First-principles data

## Li4MgC18As (space group P-6m2)
a learned potential, on a structure that the potential relaxed and DFT didn't results
volume of the MLFF-optimized structure without DFT optimization: 9.81 Å^3/atom
ΔE_f with both energy and relaxation from an ML potential instead of DFT: -0.096 eV per atom
energy relative to competing phases from a machine-learning potential, on a geometry optimized with the potential but not with DFT: 54 meV per atom